DFT results

hexagonal ScZr₅Al₃ (P6₃/mcm) / r²SCAN / size of the Al NMR quadrupolar coupling C_Q 2.08 MHz / highest NQR transition frequency for Al 0.564 MHz
orthorhombic CaCu₂Al₁₀ (Fmmm) / r²SCAN / closest Al–Al contact distance 2.56 angstrom / shortest Cu–Al bond length 2.56 angstrom / shortest Ca–Al bond length 3.24 angstrom
rhombohedral ordered LiTa₀.₂₅Nb₀.₇₅O₃ (R3) / r²SCAN / stiffness coefficient c15 -0.3 GPa
quaternary Heusler CrFeCoGa (F4̄3m) / r²SCAN / C_abs/V of a small sphere in water (400–700 nm) 13 μm²/μm³ / C_abs/V of a small sphere in water (700–1350 nm) 3.0 μm²/μm³
monoclinic FrPu₂F₈ (C2/m) / r²SCAN / Pu magnetic moment 4.02 Bohr magnetons
tetragonal Cu₂BeSnS₄ (I4̄2m), 119Sn Mössbauer spectrum / r²SCAN / Sn Mössbauer shift δ (w.r.t. CaSnO₃ or SnO₂) 1.63 mm/s / QS(Sn) -0.49 mm/s / EFG tensor eigenvalue V_zz for Sn 5.89 ×10²¹ V/m² / asymmetry parameter of the electric field gradient at Sn 0.00
Dion–Jacobson layered perovskite RbCa₂Nb₃O₁₀ / HSE06 / calculated band-gap energy 3.02 eV
trigonal CsMnInCl₆ (P312) / r2SCAN+U+rVV10 / shortest In–Cl bond length 2.53 angstrom / shortest Mn–Cl bond length 2.54 angstrom / shortest Cs–Cl bond length 3.42 angstrom